Formula & Space group & Case & Functional & Remark & Result \\
\hline
ordered Hf0.5Zr0.5O2 & P21 & Zr-site Cd, chemically ordered alloy & HSE06 & this charge state isn't settled & Cd–O nearest-neighbour bond length for charge +2 2.15 Å; Cd off-site displacement, q = +2 0.34 Å; Cd–O nearest-neighbour bond length for charge +1 2.11 Å; Cd off-site displacement, q = +1 0.11 Å; Cd–O nearest-neighbour bond length for charge 0 2.14 Å; Cd off-site displacement, q = 0 0.09 Å \\
wurtzite BeO & P63mc & Cd on Be's site & HSE06 & - & Cd–O nearest-neighbour bond length for charge -2 2.17 Å; Cd off-site displacement, q = -2 0.12 Å \\
hafnon (hafnium(IV) silicate) & - & Si-site Cd & r²SCAN & - & Cd–O nearest-neighbour bond length for charge -2 1.96 Å; Cd off-site displacement, q = -2 0.48 Å; Cd–O nearest-neighbour bond length for charge -4 2.10 Å; Cd off-site displacement, q = -4 0.87 Å \\
α-quartz GeO2 & P3121 & Cd on Ge's site & DD-RSH-CAM & - & Cd–O nearest-neighbour bond length for charge 0 2.00 Å; Cd off-site displacement, q = 0 0.51 Å; Cd–O nearest-neighbour bond length for charge -1 2.04 Å; Cd off-site displacement, q = -1 0.55 Å; Cd–O nearest-neighbour bond length for charge -2 2.10 Å; Cd off-site displacement, q = -2 0.24 Å \\